First-principles data

As4 Ga1 In3 in Pmm2, +2% biaxial strain in the (001) plane, other dimensions held; DFT (PBEsol); strain-induced change in total energy 7.620 meV per atom; average in-plane stress (tensile positive) 2.369 GPa
Ga2 Se1 Te1 in P-3m1, +3.6% biaxial strain in the (0001) plane, other dimensions held; PBEsol+D3(BJ); strain-induced change in total energy 21.18 meV per atom; average in-plane stress (tensile positive) 3.285 GPa